Cs₂VOF₅ [No. 8]; DFT (r2SCAN); ΔH_f: -3.08 eV atom⁻¹
Sr₂Zn₃ [No. 71]; DFT (PBEsol); ΔH_f: -0.19 eV atom⁻¹